Compound & Case & Functional & Remark & Result \\
\hline
thermal ALD of RuSi on Ru/Si-terminated CsCl-type RuSi(110) from Ru(chd)(CO)3, then SiH3N(CH3)2 & doses: 10 Pa for 2 s then 100 Pa for 10 s, with 5 s purges, chd: 1,3-cyclohexadiene & a mean-field microkinetic model on r²SCAN+rVV10//rev-vdW-DF2 (worse than guessing on published processes) & this model missed its lab check; growth from the precursor alone may be false; the model has no sink for the precursor's carbon, so any that stays limits growth; no growth of RuSi, with solid SiC favoured; that may be false, as this functional puts deposition too far uphill & net Ru growth per cycle (200 °C) 0.00 atoms/nm²; net Si growth per cycle (200 °C) 0.00 atoms/nm² \\
thermal ALD of Ru on Ru(0001) from Ru(CH2CHCHCH2)(PhEt), then CH3CH(CH3)OH & doses: 10 Pa for 2 s then 100 Pa for 10 s, with 5 s purges, PhEt: ethylbenzene & a mean-field microkinetic model on RPBE//rev-vdW-DF2 (worse than guessing on published processes) & this model missed its lab check; the precursor already loosens a ligand as it lands; the model has no sink for the precursor's carbon, so any that stays limits growth; no growth of Ru, with solid C favoured; that may be false, as this functional puts deposition too far uphill & net Ru growth per cycle (100 °C) 0.00 atoms/nm²; net Ru growth per cycle (200 °C) 0.00 atoms/nm²; net Ru growth per cycle (300 °C) 0.00 atoms/nm²; net Ru growth per cycle (400 °C) 0.00 atoms/nm² \\